Calculated properties

According to r2SCAN meta-GGA, Sn2InLa2 (P4/mbm, No. 127) has a 5d-projected electron count per La site in the occupied bands of 2.1, a La 5d-band center vs. EF (occupied states) of -1.97 eV, a 4f-projected electron count per La site in the occupied bands of 0.1, a La 4f-band center vs. EF (occupied states) of -1.37 eV, a 5s-projected electron count per In site in the occupied bands of 1.3 and an In 5s-band center vs. EF (occupied states) of -5.19 eV.
At the HSE06 hybrid DFT level, InAl2F9 (P321) shows a calculated bandgap energy of 7.8 eV.
At the r2SCAN+rVV10 level, Nb2Tl5S4Cl9 (Immm, No. 71) shows a shear modulus μ of 10.5 GPa, an E of 27.7 GPa, a Poisson's ratio ν of 0.32, a density of 5.37 g/cm3, a bulk modulus (K) of 25.6 GPa and a universal elastic anisotropy (AU) of 1.5.
According to r2SCAN meta-GGA, In3Au3AgPd2 (P-62m, No. 189) has a CIELAB lightness L* of 82, a CIELAB a* of 9, a yellowness (b*) of 7 and a CIELAB chroma C* of 12.